CH3O-covered Ir(100), 1.19 nm² cell
functional: r2SCAN+rVV10//rev-vdW-DF2
remark: a forced packing, past saturation
mean formation energy per adsorbate (10.9 per nm², against CH4(g), H2O(g) and H2(g)): 1.34 eV

an adlayer of Cp on Al-terminated NiAl(100), 1.49 nm² cell
functional: optB88-vdW//rev-vdW-DF2
remark: not checked against measurements
mean formation energy per adsorbate (0.7 per nm², against CH4(g) and H2(g)): 3.65 eV
mean formation energy per adsorbate (1.3 per nm², against CH4(g) and H2(g)): 3.69 eV
mean formation energy per adsorbate (2.0 per nm², against CH4(g) and H2(g)): 3.73 eV
mean formation energy per adsorbate (2.7 per nm², against CH4(g) and H2(g)): 3.75 eV
mean formation energy per adsorbate (3.3 per nm², against CH4(g) and H2(g)): 4.15 eV
mean formation energy per adsorbate (4.0 per nm², against CH4(g) and H2(g)): 4.47 eV

CN adlayer on Al-terminated tetragonal D0₂₃ ZrAl3(110), 1.47 nm² cell
functional: RPBE//rev-vdW-DF2
remark: not checked against measurements
mean formation energy per adsorbate (0.7 per nm², against CH4(g), NH3(g) and H2(g)): 2.33 eV
mean formation energy per adsorbate (2.7 per nm², against CH4(g), NH3(g) and H2(g)): 2.59 eV

Al(CH3)-covered Al/Cu-terminated η2-CuAl(001) surface (axes b < c < a), 1.23 nm² cell
functional: optB88-vdW//rev-vdW-DF2
remark: not checked against measurements; the surface itself rearranges; at best metastable in rev-vdW-DF2
mean formation energy per adsorbate (11.4 per nm², against Al(s), CH4(g) and H2(g)): 0.61 eV

adlayer of EtCp on Al-terminated Ni2Al3(10-11), 1.21 nm² cell
functional: optB88-vdW//rev-vdW-DF2
remark: not checked against measurements
mean formation energy per adsorbate (0.8 per nm², against CH4(g) and H2(g)): 5.18 eV
mean formation energy per adsorbate (1.7 per nm², against CH4(g) and H2(g)): 5.29 eV
mean formation energy per adsorbate (2.5 per nm², against CH4(g) and H2(g)): 5.42 eV
mean formation energy per adsorbate (3.3 per nm², against CH4(g) and H2(g)): 5.74 eV
mean formation energy per adsorbate (4.1 per nm², against CH4(g) and H2(g)): 6.00 eV

an adlayer of atomic Cl on Al/Cu-terminated θ-CuAl2(101), 1.41 nm² cell
functional: r2SCAN+rVV10//rev-vdW-DF2
remark: not checked against measurements; the surface itself rearranges; at best metastable in rev-vdW-DF2; lies above a mixture of thinner and denser layers in rev-vdW-DF2; may be far too high, as forms that rebuild the surface were set aside
mean formation energy per adsorbate (10.7 per nm², against Cl2(g)): -2.18 eV

F adatom layer on the (100) face of rhodium, 1.16 nm² cell
functional: RPBE//rev-vdW-DF2
remark: lies above a mixture of thinner and denser layers in rev-vdW-DF2
mean formation energy per adsorbate (16.3 per nm², against F2(g)): -1.78 eV

(110) facet of RuAl, Al/Ru-terminated, with adsorbed OH, 1.01 nm² cell
functional: RPBE//rev-vdW-DF2
remark: not checked against measurements; the surface itself rearranges; at best metastable in rev-vdW-DF2; lies above a mixture of thinner and denser layers in rev-vdW-DF2
mean formation energy per adsorbate (11.8 per nm², against H2O(g) and H2(g)): -0.13 eV

N adlayer on the mixed Si/Ti-terminated Ti5Si3(0001) surface, 1.44 nm² cell
functional: optB88-vdW//rev-vdW-DF2
remark: not checked against measurements; the surface itself rearranges
mean formation energy per adsorbate (8.3 per nm², against N2(g)): -2.16 eV
mean formation energy per adsorbate (18.8 per nm², against N2(g)): -1.54 eV

adlayer of MeCp on Si-terminated HfSi(210) (axes b < c < a), 2.14 nm² cell
functional: optB88-vdW//rev-vdW-DF2
remark: not checked against measurements; a forced packing, past saturation
mean formation energy per adsorbate (4.2 per nm², against CH4(g) and H2(g)): 5.83 eV